{"compound": "bare Ru(0001) surface", "system": "reaction CF3C2H4SH → C3H4F3S* + H* (by C-H scission), 1.01 nm² periodic slab, gas held at 10 Pa", "method": "transition-state theory on r²SCAN+rVV10", "remark": "this method missed its lab check on sticking probabilities; assumes that the H is carried off; with estimated vibrations", "log10(r_net / s⁻¹) per site at 150 °C, competing reactions neglected": 4.3, "log10(r_net / s⁻¹) per site at 250 °C, competing reactions neglected": 4.3, "log10(r_net / s⁻¹) per site at 350 °C, competing reactions neglected": 4.3, "log10(r_net / s⁻¹) per site at 450 °C, competing reactions neglected": 4.2}
{"compound": "a-SiO2 with an OH site density of 4.1 sites/nm²", "system": "reaction Ru(tmm)(CO)3 → Ru(tmm)(CO)2* + CO (Ru(tmm)(CO)3 = tricarbonyl(trimethylenemethane)ruthenium) at a full inhibitor layer of 1,2,4-triazole (bound by triazole + OH* → C2H2N3* + H2O; 3.4 per nm²), less one molecule per cell,, 1.45 nm² periodic slab, gas held at 10 Pa", "method": "transition-state theory on rev-vdW-DF2//r²SCAN+rVV10", "remark": "not checked against measurements; one patch of a glass that a learned potential made; the slab has a lower form; with estimated vibrations", "log10(r_net / s⁻¹) per site at 150 °C, competing reactions neglected": -18.8, "log10(r_net / s⁻¹) per site at 250 °C, competing reactions neglected": -15.5, "log10(r_net / s⁻¹) per site at 350 °C, competing reactions neglected": -13.3}
{"compound": "a-Al2O3 with an OH site density of 7.2 sites/nm²", "system": "reaction O-[C2H6ClSi]* + MoO2Cl2 → O-MoO2Cl* + [C2H6ClSi]Cl at a full inhibitor layer of dichlorodimethylsilane (bound by SiMe2Cl2 + H* → SiC2H6Cl* + HCl; 3.6 per nm²), 1.11 nm² periodic slab, gas held at 10 Pa", "method": "transition-state theory on ωB97M-V//r²SCAN+rVV10", "remark": "not checked against measurements; one patch of a glass that a learned potential made; the slab has a lower form; with estimated vibrations", "log10(r_net / s⁻¹) per site at 250 °C, competing reactions neglected": -15.9, "log10(r_net / s⁻¹) per site at 400 °C, competing reactions neglected": -12.4, "log10(r_net / s⁻¹) per site at 550 °C, competing reactions neglected": -10.2}
{"compound": "a-HfO2 with an OH site density of 6.7 sites/nm²", "system": "reaction O-H* + HfCl4 → O-HfCl3* + HCl at a full inhibitor layer of trimethoxy(propyl)silane (bound by Si(nPr)(OMe)3 + H* → SiC5H13O2* + CH4O; 2.5 per nm²), less one molecule per cell,, 1.19 nm² periodic slab, gas held at 10 Pa", "method": "transition-state theory on ωB97M-V//r²SCAN+rVV10", "remark": "not checked against measurements; one patch of a glass that a learned potential made; with estimated vibrations", "log10(r_net / s⁻¹) per site at 150 °C, competing reactions neglected": 3.8, "log10(r_net / s⁻¹) per site at 250 °C, competing reactions neglected": 4.1, "log10(r_net / s⁻¹) per site at 350 °C, competing reactions neglected": 4.1}
{"compound": "bare W(110) surface", "system": "reaction Mo(NMe2)4 → C8H23MoN4* + H* (by C-H scission; Mo(NMe2)4 = tetrakis(dimethylamido)molybdenum) at a full inhibitor layer of (dimethylamino)trimethylsilane (bound by SiMe3(NMe2) → SiC5H14N* + ½ H2; 2.0 per nm²), 1.48 nm² periodic slab, gas held at 10 Pa", "method": "transition-state theory on rev-vdW-DF2//r²SCAN+rVV10", "remark": "not checked against measurements; a product has no bond to the surface, and might desorb; an unconfirmed saddle; with estimated vibrations", "log10(r_net / s⁻¹) per site at 150 °C, competing reactions neglected": -18.2, "log10(r_net / s⁻¹) per site at 250 °C, competing reactions neglected": -15.9, "log10(r_net / s⁻¹) per site at 350 °C, competing reactions neglected": -14.3}
{"compound": "β-Si3N4(0001) surface terminated with 6.0 OH nm⁻² and 6.0 NH nm⁻²", "system": "reaction O-H* + HfCp2Cl2 → O-Hf(C5H5)2Cl* + HCl (HfCp2Cl2 = dichlorobis(cyclopentadienyl)hafnium), 1.50 nm² periodic slab, gas held at 10 Pa", "method": "transition-state theory on r²SCAN+rVV10", "remark": "this method missed its lab check on sticking probabilities; the saddle may be that of another motion; the slab has a lower form", "log10(r_net / s⁻¹) per site at 150 °C, competing reactions neglected": -2.0, "log10(r_net / s⁻¹) per site at 250 °C, competing reactions neglected": -1.8, "log10(r_net / s⁻¹) per site at 350 °C, competing reactions neglected": -1.7, "log10(r_net / s⁻¹) per site at 450 °C, competing reactions neglected": -1.6}
{"compound": "TiN (100), bare", "system": "reaction [C6H13S]* + Ru(EtCp)2 → EtCp* + [C6H13S]Ru(EtCp) (Ru(EtCp)2 = bis(ethylcyclopentadienyl)ruthenium) at a full inhibitor layer of hexanethiol (bound by HexSH → C6H13S* + ½ H2; 5.6 per nm²), 1.78 nm² periodic slab, gas held at 10 Pa", "method": "transition-state theory on r²SCAN+rVV10", "remark": "not checked against measurements; a surface atom is drawn up, over an unknown barrier; from a constrained structure, not a true saddle; its electronic state is in doubt; the final products' energy is unknown; with estimated vibrations", "log10(r_net / s⁻¹) per site at 150 °C, competing reactions neglected": -121.7, "log10(r_net / s⁻¹) per site at 250 °C, competing reactions neglected": -98.6, "log10(r_net / s⁻¹) per site at 350 °C, competing reactions neglected": -82.9}
{"compound": "amorphous WO3 with 4.1 OH/nm² (model of the native oxide on W)", "system": "reaction O-H* + Hf(OiPr)4 → O-Hf(OiPr)3* + iPrOH (Hf(OiPr)4 = tetraisopropoxohafnium), 1.46 nm² periodic slab, gas held at 10 Pa", "method": "transition-state theory on ωB97M-V//r²SCAN+rVV10", "remark": "r2SCAN+rVV10 missed its lab check on sticking probabilities; an upper limit; no saddle was found; one patch of a glass that a learned potential made; other bonds change too", "log10(r_net / s⁻¹) per site at 150 °C, competing reactions neglected": 4.1, "log10(r_net / s⁻¹) per site at 250 °C, competing reactions neglected": 4.1, "log10(r_net / s⁻¹) per site at 350 °C, competing reactions neglected": 4.0, "log10(r_net / s⁻¹) per site at 450 °C, competing reactions neglected": 4.0}
{"compound": "a-TiO2 with an OH site density of 4.1 sites/nm²", "system": "reaction O-H* + HfCl4 → O-HfCl3* + HCl at a full inhibitor layer of (dimethylamino)trimethylsilane (bound by SiMe3(NMe2) + H* → SiC3H9* + C2H7N; 3.4 per nm²), less one molecule per cell,, 1.46 nm² periodic slab, gas held at 10 Pa", "method": "transition-state theory on rev-vdW-DF2//r²SCAN+rVV10", "remark": "not checked against measurements; one patch of a glass that a learned potential made; with estimated vibrations", "log10(r_net / s⁻¹) per site at 150 °C, competing reactions neglected": 3.6, "log10(r_net / s⁻¹) per site at 250 °C, competing reactions neglected": 3.8, "log10(r_net / s⁻¹) per site at 350 °C, competing reactions neglected": 3.1}
{"compound": "bare Mo(110)", "system": "reaction C5H9O* → C4H9* + CO* at a full inhibitor layer of pivalic acid (bound by tBuCOOH → C5H9O* + O* + ½ H2; 2.6 per nm²), 1.54 nm² cell", "method": "transition-state theory on rev-vdW-DF2//r²SCAN+rVV10", "remark": "r2SCAN+rVV10 missed its lab check on layers' densities and losses; faster ways of decomposing weren't searched; the product can fall back, so it assumes a further step that takes 1 s; the products may lie far above their lowest places", "log10(r_net / s⁻¹) per site at 150 °C, competing reactions neglected": -19.2, "log10(r_net / s⁻¹) per site at 250 °C, competing reactions neglected": -15.5, "log10(r_net / s⁻¹) per site at 350 °C, competing reactions neglected": -13.0, "log10(r_net / s⁻¹) per site at 450 °C, competing reactions neglected": -11.2}
{"compound": "2×1-reconstructed Si(100) with both atoms of each dimer terminated by one H apiece", "system": "reaction AcOH → OAc* + H* (by O-H scission, opening one of the surface's Si-Si bonds; AcOH = acetic acid), 1.18 nm² periodic slab, gas held at 10 Pa", "method": "transition-state theory on r²SCAN+rVV10", "remark": "this method missed its lab check on sticking probabilities; with estimated vibrations", "log10(r_net / s⁻¹) per site at 150 °C, competing reactions neglected": -13.6, "log10(r_net / s⁻¹) per site at 250 °C, competing reactions neglected": -11.0, "log10(r_net / s⁻¹) per site at 350 °C, competing reactions neglected": -9.2, "log10(r_net / s⁻¹) per site at 450 °C, competing reactions neglected": -8.1}
{"compound": "AlN(0001), with NH2 on three in four of the top Al atoms and NH3 on the rest", "system": "reaction N-H* + Ru(dmbd)(CO)3 → N-Ru(CO)3(dmbd·H)* (Ru(dmbd)(CO)3 = tricarbonyl(2,3-dimethylbutadiene)ruthenium), 1.00 nm² cell, gas at 10 Pa", "method": "transition-state theory on r²SCAN+rVV10", "remark": "this method missed its lab check on sticking probabilities; includes a surface proton's move; the polar slab has an unscreened field; the product can fall back, so it assumes a further step that takes 1 s; with estimated vibrations", "log10(r_net / s⁻¹) per site at 150 °C, competing reactions neglected": -34.4, "log10(r_net / s⁻¹) per site at 250 °C, competing reactions neglected": -30.3, "log10(r_net / s⁻¹) per site at 350 °C, competing reactions neglected": -27.5, "log10(r_net / s⁻¹) per site at 450 °C, competing reactions neglected": -25.5}
{"compound": "amorphous Si2N2O with 1.7 NH2, 3.4 OH and 3.4 NH per nm²", "system": "reaction O-[C3H9Si]* + MoCl5 → O-MoCl4* + [C3H9Si]Cl at a full inhibitor layer of (dimethylamino)trimethylsilane (bound by SiMe3(NMe2) + H* → SiC3H9* + C2H7N; 2.5 per nm²), 1.18 nm² cell, gas at 10 Pa", "method": "transition-state theory on optB88-vdW//r²SCAN+rVV10", "remark": "not checked against measurements; from a constrained structure, not a true saddle; its edge-sharing tetrahedra may be unusually reactive; one patch of a glass that a learned potential made; the slab has a lower form; with estimated vibrations", "log10(r_net / s⁻¹) per site at 250 °C, competing reactions neglected": -15.9, "log10(r_net / s⁻¹) per site at 400 °C, competing reactions neglected": -13.1, "log10(r_net / s⁻¹) per site at 550 °C, competing reactions neglected": -11.2}
{"compound": "clean (001) surface of C54-TiSi2", "system": "reaction [C4H7O]* + Hf(NMe2)4 → NMe2* + [C4H7O]Hf(NMe2)3* (Hf(NMe2)4 = tetrakis(dimethylamido)hafnium) at a full inhibitor layer of butanal (bound by butanal → C4H7O* + H*; 3.8 per nm²), 1.57 nm² periodic slab, gas held at 10 Pa", "method": "transition-state theory on r²SCAN+rVV10", "remark": "not checked against measurements; from a constrained structure, not a true saddle; other bonds change too; the product can fall back, so it assumes a further step that takes 1 s; the slab has a lower form; with estimated vibrations", "log10(r_net / s⁻¹) per site at 150 °C, competing reactions neglected": -18.0, "log10(r_net / s⁻¹) per site at 250 °C, competing reactions neglected": -18.1, "log10(r_net / s⁻¹) per site at 350 °C, competing reactions neglected": -18.2}
{"compound": "Cu2O(100) with 5.6 bridging OH per 100 Å² (model for the native oxide on copper)", "system": "reaction C3H9Si* + H2O → C3H10OSi + H* at a full inhibitor layer of (dimethylamino)trimethylsilane (bound by SiMe3(NMe2) + H* → SiC3H9* + C2H7N; 2.8 per nm²), 1.43 nm² periodic slab, gas held at 10 Pa", "method": "transition-state theory on rev-vdW-DF2//r²SCAN+rVV10", "remark": "r2SCAN+rVV10 missed its lab check on layers' densities and losses; with estimated vibrations", "log10(r_net / s⁻¹) per site at 150 °C, competing reactions neglected": -11.6, "log10(r_net / s⁻¹) per site at 250 °C, competing reactions neglected": -8.7, "log10(r_net / s⁻¹) per site at 350 °C, competing reactions neglected": -6.8, "log10(r_net / s⁻¹) per site at 450 °C, competing reactions neglected": -5.4}
{"compound": "a-Ta2O5 with an OH site density of 4.7 sites/nm²", "system": "reaction Ru(tmm)(CO)3 → Ru(tmm)(CO)2* + CO (Ru(tmm)(CO)3 = tricarbonyl(trimethylenemethane)ruthenium), 1.27 nm² periodic slab, gas held at 10 Pa", "method": "transition-state theory on rev-vdW-DF2//r²SCAN+rVV10", "remark": "this method missed its lab check on sticking probabilities; one patch of a glass that a learned potential made; the slab has a lower form", "log10(r_net / s⁻¹) per site at 150 °C, competing reactions neglected": -12.1, "log10(r_net / s⁻¹) per site at 250 °C, competing reactions neglected": -9.9, "log10(r_net / s⁻¹) per site at 350 °C, competing reactions neglected": -8.5, "log10(r_net / s⁻¹) per site at 450 °C, competing reactions neglected": -7.4}